DFT results

We ran r2SCAN on PdHfF6 (space group R-3) and found that its avg. Bader vol. (Pd) is 14.9 Å3, its avg. Bader vol. (Hf) is 9.8 Å3 and its avg. Bader vol. (F) is 15.8 Å3. When La3Pt4Ga7 (space group C2/m) is calculated with r2SCAN, the bulk modulus K is 102 GPa.